DFT results

## the sublimation 1/4 Zn4(C6H10NO2)4(Me)4(s) → ZnC7H13NO2(g) (C6H10NO2 has SMILES O=C([O-])N1CCCCC1), molecular crystal, space group P42/n, 2 formula units per primitive cell
r2SCAN+rVV10//rev-vdW-DF2 results
remark: the same calculation in rev-vdW-DF2 missed its lab check on differences between like compounds
static sublimation energy (no vibrations): 153.2 kJ/mol
sublimation enthalpy at 298 K (estimated as the static energy minus 2RT): 148.3 kJ/mol